Simulation summary

formula & symmetry & case & theory & remark & substitution energy [eV] \\
\hline
MnP-type NiSi & Pnma & Al substituting for Si, 1 in 16 & GGA-PBEsol & - & 0.08 \\
HfMo2 & Fd-3m, #227 & titanium atom occupying a hafnium lattice site (TiHf), 1 in 8 & PET-OMat-S (machine-learned potential) & - & 0.55 \\
orthorhombic PbCl2 & - & tin atom occupying a lead lattice site (SnPb), 1 in 8 & PET-OMat-S (machine-learned potential) & - & 0.46 \\
ordered MgZnSi0.5Ge0.5S4 & C2/m, #12 & aluminum atom occupying a zinc lattice site (AlZn), 1 in 4 & PET-MAD-S 1.6 (machine-learned potential) & - & -1.54 \\
ordered Ge1.5Si1.5N4 & R3, #146 & oxygen atom occupying a nitrogen lattice site (ON) (next to 2 Ge and 1 Si), 1 in 16 & GGA-PBE & - & -0.54 \\
ordered Pt2Ge0.5Si0.5 & C2/m, #12 & antimony atom occupying a silicon lattice site (SbSi), 1 in 4 & PW91 & doubtful: it includes the strain energy of another functional's geometry & 1.97 \\
ordered AlP0.4As0.6 & R3m, #160 & zinc atom occupying an aluminum lattice site (ZnAl) (site 3 of 5), 1 in 15 & SevenNet-l3i5+D3(BJ) (machine-learned potential) & - & 0.68 \\
NbCoSn & I-4m2 & Fe substituting for Co, under -1.5% of biaxial strain in the (001) plane, 1 in 8 & GGA-PBEsol & - & 0.91 \\
MgZn2S3 & R3m & Al substituting for Zn (site 3 of 4), 1 in 16 & r²SCAN & - & 1.27 \\
Al2Cu & P-3m1, #164 & zinc atom occupying an aluminum lattice site (ZnAl), 1 in 18 & GGA-PBE & doubtful: it includes the strain energy of another functional's geometry & 0.23 \\
ordered In0.5Ga0.5AlO3 & R3, #146 & tin atom occupying an aluminum lattice site (SnAl) (site 2 of 2), 1 in 8 & MACE-MPA-0 (machine-learned potential) & - & 4.37 \\
tetragonal SrHfO3 & I4/mcm, #140 & calcium atom occupying a strontium lattice site (CaSr), 1 in 6 & rSCAN & doubtful: it includes the strain energy of another functional's geometry & 0.33 \\
ordered In0.5Al0.5As0.25Sb0.75 & R3m, #160 & lead atom occupying an indium lattice site (PbIn) (site 1 of 2), 1 in 8 & PET-OMAD-S (machine-learned potential) & - & 0.76 \\
K6Si2O7 & P21/c, #14 & chlorine atom occupying an oxygen lattice site (ClO) (site 3 of 4), 1 in 14 & PBE+D3 & doubtful: it includes the strain energy of another functional's geometry & 3.63 \\
InAuSb2 & P3m1, #156 & mercury atom occupying a gold lattice site (HgAu), 1 in 9 & GGA-PBEsol & - & -0.08 \\
ordered W0.5Mo0.5Te1.25S0.25Se0.5 & Cm, #8 & phosphorus atom occupying a tellurium lattice site (PTe) (site 4 of 5), 1 in 10 & GGA-PBE & doubtful: it includes the strain energy of another functional's geometry & 0.03 \\
bcc Rb & - & substitutional barium dopant (BaRb), 1 in 32 & r²SCAN & - & 0.57 \\
InGa2PAs2 & P3m1, #156 & silicon atom occupying a gallium lattice site (SiGa) (next to 1 As and 3 P), 1 in 8 & GGA-PBE & doubtful & 1.18 \\
NbSnS2Se2 & P3m1, #156 & antimony atom occupying a sulfur lattice site (SbS) (next to 3 Nb), 1 in 8 & PBE+D3(BJ) & - & 1.77 \\
MnS & R-3m, #166 & bismuth atom occupying a manganese lattice site (BiMn), 1 in 14 & PET-OMat-S (machine-learned potential) & - & 1.98 \\
NbMoS2Se2 & P-6m2, #187 & vanadium atom occupying a molybdenum lattice site, 1 in 4 & rev-vdW-DF2 & - & 0.16 \\
ordered Mg0.4Cd0.6Te & Cm, #8 & lithium atom occupying a magnesium lattice site (LiMg) (site 2 of 2), 1 in 6 & GGA-PBEsol & - & 0.91 \\
wurtzite CdS & P63mc & P substituting for S, under +0.75% of biaxial strain in the (0001) plane, 1 in 18 & GGA-PBE & - & 2.35 \\
vacancy-ordered double perovskite Cs2PbCl6 & Fm-3m & Sb substituting for Pb, 1 in 4 & GGA-PBEsol & doubtful: it includes the strain energy of another functional's geometry & -0.35 \\